Computed values

* H1 Pb1 Rb2 Sb1 (space group P2₁/m, #11): r2SCAN+rVV10 occupied Sb 5s band centre relative to the VBM -8.32 eV, number of 5p electrons per antimony atom in filled states 3.8, occupied Sb 5p band centre relative to the VBM -1.56 eV, number of 1s electrons per hydrogen atom in filled states 1.6, occupied H 1s band centre relative to the VBM -1.54 eV
* Bi3 Cl10 Te2 (space group P1̄, #2): r2SCAN+rVV10 occupied Te 5p band centre relative to the VBM -2.22 eV, number of 3p electrons per chlorine atom in filled states 5.5, occupied Cl 3p band centre relative to the VBM -2.29 eV
* YCuSeS (space group P3m1): r2SCAN occupied S 3p band centre relative to the VBM -3.23 eV
* Ag2In2Se3S (space group C2): r2SCAN+rVV10 occupied Se 4p band centre relative to the VBM -2.72 eV, number of 3p electrons per sulfur atom in filled states 4.8, occupied S 3p band centre relative to the VBM -3.14 eV
* Cs1 Rb1 Te3 Zr1 (space group C2/c, #15): r2SCAN+rVV10 occupied Te 5s band centre relative to the VBM -10.23 eV, number of 5p electrons per tellurium atom in filled states 4.8, occupied Te 5p band centre relative to the VBM -1.75 eV
* Ag2SnSeS2 (space group Cmc21): r2SCAN+rVV10 occupied Se 4p band centre relative to the VBM -3.29 eV, number of 3p electrons per sulfur atom in filled states 4.8, occupied S 3p band centre relative to the VBM -3.10 eV
* Ag1 In2 Sb1 Te2 (space group Cmc2₁, #36): r2SCAN+rVV10 occupied Te 5p band centre relative to the VBM -3.30 eV
* As4 Ba4 Ge1 (space group P4̄3n, #218): r2SCAN+rVV10 occupied As 4s band centre relative to the VBM -9.40 eV, number of 4p electrons per arsenic atom in filled states 4.5, occupied As 4p band centre relative to the VBM -1.25 eV
* Ag1 La2 Sc1 Te5 (space group Cmc2₁, #36): r2SCAN+rVV10 occupied Sc 3d band centre relative to the VBM -2.52 eV, number of 5s electrons per tellurium atom in filled states 1.7, occupied Te 5s band centre relative to the VBM -11.22 eV, number of 5p electrons per tellurium atom in filled states 4.6, occupied Te 5p band centre relative to the VBM -2.78 eV
* Pd1 Se4 Th2 (space group Fdd2, #43): r2SCAN+rVV10 occupied Se 4p band centre relative to the VBM -2.91 eV
* Cs2RbUCl6 (space group Pmmn): r2SCAN+U occupied U 5f band centre relative to the VBM -0.11 eV, number of 3p electrons per chlorine atom in filled states 5.6, occupied Cl 3p band centre relative to the VBM -4.10 eV
* LiPbBrCl2 (space group Cmcm): r2SCAN+rVV10 occupied Cl 3p band centre relative to the VBM -1.90 eV
* Y2TiTe4 (space group C2/m): r2SCAN+rVV10 occupied Te 5p band centre relative to the VBM -3.01 eV
* SrBiCuS3 (space group P21/m): r2SCAN occupied S 3p band centre relative to the VBM -3.32 eV
* SrZnSnSe4 (space group Ama2): r2SCAN+rVV10 occupied Se 4p band centre relative to the VBM -1.81 eV
* WMoSeS3 (space group P-6m2): r2SCAN+rVV10 occupied S 3p band centre relative to the VBM -4.17 eV
* Br2 Cl4 Rb2 Se1 (space group I4/mmm, #139): r2SCAN+rVV10 occupied Cl 3p band centre relative to the VBM -1.89 eV
* Ba3Sn2P4 (space group P21/c): r2SCAN+rVV10 occupied P 3p band centre relative to the VBM -1.63 eV
* Br6 Ga1 K2 Na3 (space group C2/m, #12): r2SCAN+rVV10 occupied Br 4p band centre relative to the VBM -1.89 eV
* La3 Sc1 Te6 (space group Pnnm, #58): r2SCAN+rVV10 occupied Te 5s band centre relative to the VBM -10.82 eV, number of 5p electrons per tellurium atom in filled states 4.5, occupied Te 5p band centre relative to the VBM -2.45 eV
* Ag1 Br6 Ce1 Cs2 (space group Fm3̄m, #225): r2SCAN+U occupied Ce 4f band centre relative to the VBM -0.15 eV, number of 4p electrons per bromine atom in filled states 5.5, occupied Br 4p band centre relative to the VBM -2.48 eV
* Br4 Cl2 Pu1 Rb2 (space group C2/m, #12): r2SCAN+U occupied Br 4p band centre relative to the VBM -1.04 eV, number of 3p electrons per chlorine atom in filled states 5.4, occupied Cl 3p band centre relative to the VBM -1.58 eV
* CsPrHgSe3 (space group Cmcm): r2SCAN+rVV10 occupied Se 4p band centre relative to the VBM -1.54 eV
* Cl4 K1 Mn1 Tl1 (space group P2₁/m, #11): r2SCAN+U+rVV10 occupied Mn 3d band centre relative to the VBM -2.40 eV, number of 3p electrons per chlorine atom in filled states 5.6, occupied Cl 3p band centre relative to the VBM -1.84 eV